[HSE06 hybrid DFT] Rb₂HfCl₂I₄ (space group C2/m), under uniaxial strain of +1% in the [100] direction (remark: without LO-TO splitting): highest optical phonon frequency at Γ = 286 cm⁻¹
[DFT (PBEsol)] InGa₂BAs₄ (space group R3m), biaxial ε_∥ = -1.6%, (0001) plane (remark: without LO-TO splitting): highest optical phonon frequency at Γ = 615 cm⁻¹
[DFT (PBEsol)] HfTiPt₂W₂ (space group Imm2) (remark: without LO-TO splitting): highest optical phonon frequency at Γ = 261 cm⁻¹
[MACE-MPA-0+D3(BJ) (machine-learned potential)] K2SnGeBr6 (space group R3) (remark: without LO-TO splitting): highest optical phonon frequency at Γ = 170 cm⁻¹
[LDA+U] YCsO₂ (space group P6₃/mmc) (remark: without LO-TO splitting): highest optical phonon frequency at Γ = 523 cm⁻¹
[MACE-MPA-0 (machine-learned potential)] GaSbTeO₆ (space group P312) (remark: without LO-TO splitting): highest optical phonon frequency at Γ = 596 cm⁻¹
[PET-OMat-S (machine-learned potential)] RhPt₂Pd (space group P4/mmm) (remark: without LO-TO splitting): highest optical phonon frequency at Γ = 208 cm⁻¹
[DFT (PBEsol)] Sr2CuIn3 (space group Cm) (remark: without LO-TO splitting): highest optical phonon frequency at Γ = 148 cm⁻¹